DFT results

Within r2SCAN, Li2PaPt2 (No. 166) is found to have a nearest neighbours (Li–Li) of 2.43 Å, a nearest neighbours (Li–Pt) of 2.57 Å and a nearest neighbours (Pa–Pt) of 2.85 Å. Within r2SCAN, La2Pd6GeB (No. 166) is found to have a nearest neighbours (Pd–B) of 2.09 Å, a nearest neighbours (Pd–Ge) of 2.57 Å and a nearest neighbours (La–Pd) of 3.01 Å. In7Ga4 (No. 187) was studied in r2SCAN, where its nearest neighbours (In–Ga) equals 2.80 Å and its nearest neighbours (In–In) equals 3.36 Å. Within r2SCAN, La2PoO2 (I4/mmm) is found to have a nearest neighbours (La–O) of 2.39 Å and a nearest neighbours (La–Po) of 3.65 Å. Within r2SCAN, ZrCu3Ga (No. 11) is found to have a nearest neighbours (Cu–Ga) of 2.43 Å, a nearest neighbours (Cu–Cu) of 2.45 Å and a nearest neighbours (Zr–Cu) of 2.75 Å. LaRu2GeC (Cmcm) was studied in r2SCAN, where its nearest neighbours (Ru–C) equals 1.86 Å, its nearest neighbours (Ru–Ge) equals 2.57 Å and its nearest neighbours (La–C) equals 2.80 Å. Fe7Pd6 (No. 55) was studied in r2SCAN, where its nearest neighbours (Fe–Fe) equals 2.40 Å, its nearest neighbours (Pd–Pd) equals 2.51 Å and its nearest neighbours (Fe–Pd) equals 2.63 Å. Within r2SCAN, CaZrWO6 (P-31c) is found to have a nearest neighbours (W–O) of 1.92 Å, a nearest neighbours (Zr–O) of 2.09 Å and a nearest neighbours (Ca–O) of 2.40 Å.